Computed values

Calculations on gaseous CoCp(PH3) (name: (cyclopentadienyl)(phosphine)cobalt) with ωB97M-V//ωB97X-D3(BJ) yield an excess-electron orbital RMS radius (optimised anion) of 1.6 Å. Calculations on gaseous Ir(NO) (name: nitrosyliridium) with ωB97M-V//ωB97X-D3(BJ) yield an excess-electron orbital RMS radius (optimised anion) of 2.0 Å. With ωB97M-V//ωB97X-D3(BJ), we obtain for gaseous Ge(SiH3)4 (name: tetrakis(silyl)germane) an excess-electron orbital RMS radius (optimised anion) of 2.8 Å. Calculations on gaseous SiMe2(OSiH3) (name: dimethyl(siloxo)silicon) with ωB97M-V//ωB97X-D3(BJ) yield an excess-electron orbital RMS radius (optimised anion) of 1.9 Å. Calculations on gaseous AlMe2(OtBu) (name: (tert-butoxo)dimethylaluminium) with ωB97M-V//ωB97X-D3(BJ) (remark: the ion is at best metastable) yield an excess-electron orbital RMS radius (optimised anion) of 2.6 Å. With ωB97M-V//ωB97X-D3(BJ), we obtain for gaseous ZrF4(NCMe) (name: (acetonitrile)tetrafluorozirconium) an excess-electron orbital RMS radius (optimised anion) of 1.9 Å. With ωB97M-V//ωB97X-D3(BJ), we obtain for gaseous GeH3(SiH3) (name: (silyl)germane) (remark: the ion is at best metastable) an excess-electron orbital RMS radius (optimised anion) of 2.6 Å. Calculations on gaseous SnMe3Ph (name: trimethyl(phenyl)tin) with ωB97M-V//ωB97X-D3(BJ) (remark: the ion is at best metastable) yield an excess-electron orbital RMS radius (optimised anion) of 2.6 Å. With ωB97M-V//ωB97X-D3(BJ), we obtain for gaseous SiOFBr (name: bromofluorooxosilicon) an excess-electron orbital RMS radius (optimised anion) of 1.9 Å. With ωB97M-V//ωB97X-D3(BJ), we obtain for gaseous Ru(CO)3(N2) (name: tricarbonyl(dinitrogen)ruthenium) an excess-electron orbital RMS radius (optimised anion) of 2.2 Å. With ωB97M-V//ωB97X-D3(BJ), we obtain for gaseous MoH(CO)3 (name: tricarbonylhydridomolybdenum) an excess-electron orbital RMS radius (optimised anion) of 2.1 Å. Calculations on gaseous Ga(CF3)3 (name: tris(trifluoromethyl)gallium) with ωB97M-V//ωB97X-D3(BJ) yield an excess-electron orbital RMS radius (optimised anion) of 1.8 Å. Calculations on gaseous Co(SiH3)(CO)4 (name: tetracarbonyl(silyl)cobalt) with ωB97M-V//ωB97X-D3(BJ) yield an excess-electron orbital RMS radius (optimised anion) of 2.2 Å. Calculations on gaseous GaMe(OH)2 (name: dihydroxo(methyl)gallium) with ωB97M-V//ωB97X-D3(BJ) yield an excess-electron orbital RMS radius (optimised anion) of 2.2 Å.